First-principles data

According to HLE17, SnCu2S2Se(110) surface in Cmc21 (5.8 Å thick film) has an ionization potential of 6.55 eV.

According to hybrid DFT (HSE06), Ge substituting for In in Au2In in Cmc21 (1 in 12) has a density of states N(E) averaged over approximately EF ± 0.4 eV of 0.221 states/eV per atom.